DFT results

DFT (r2SCAN) gives orthorhombic YBO<sub>2</sub>Se (100) (Cmc2<sub>1</sub>, No. 36) (5.6 Å film) a CBM depth below vacuum of 1.89 eV.
DFT (LDA) gives tetragonal zirconium titanium oxide Zr<sub>2</sub>TiO<sub>6</sub> (001) (P4<sub>2</sub>/mnm, No. 136) (14.1 Å film) a CBM depth below vacuum of 2.39 eV.
BEEF-vdW predicts that monoclinic magnesium silver chloride MgAgCl<sub>3</sub> (001) (P2<sub>1</sub>/m, No. 11) (17.7 Å film) has a CBM depth below vacuum of 4.01 eV.
sX-LDA predicts that the S<sub>Se</sub> defect (3-fold site) in a sheet of Bi<sub>2</sub>Se<sub>2</sub>Te (7.14% S) (remark: doubtful) has a CBM depth below vacuum of 4.80 eV.
rMS-RPBEl predicts that tetragonal rhodium tungsten oxide Rh<sub>2</sub>WO<sub>6</sub> (001) (P4<sub>2</sub>/mnm, No. 136) (18.0 Å film) has a CBM depth below vacuum of 3.84 eV.
r2SCAN+rVV10 predicts that orthorhombic Rb<sub>2</sub>PdCl<sub>3</sub>I (110) (Amm2, No. 38) (6.2 Å film) has a CBM depth below vacuum of 3.86 eV.
WC gives orthorhombic potassium lithium oxide KLiO (001) (Cmce, No. 64) (6.4 Å film) a CBM depth below vacuum of 1.35 eV.
DFT-PBEsol predicts that orthorhombic yttrium hafnium oxide Y<sub>2</sub>HfO<sub>5</sub> (001) (Cmcm, No. 63) (16.1 Å film) has a CBM depth below vacuum of 1.22 eV.
hybrid DFT (HSE06) predicts that hexagonal calcium mercury oxide CaHgO<sub>2</sub> (11-20) (P6<sub>3</sub>/mmc, No. 194) (3.6 Å film) has a CBM depth below vacuum of 2.24 eV.
DFT (r2SCAN) gives rhombohedral Mg<sub>2</sub>Cd<sub>2</sub>S<sub>3</sub>Te (11-20) (R3m, No. 160) (4.2 Å film) a CBM depth below vacuum of 3.33 eV.
N12-SX gives the (100) surface of CsAgCdTe2 (I-4m2) (4.6 Å film) a CBM depth below vacuum of 2.64 eV.
DFT-PBEsol gives the (100) surface of Al5PSb4 (I-4) (9.5 Å film) a CBM depth below vacuum of 4.46 eV.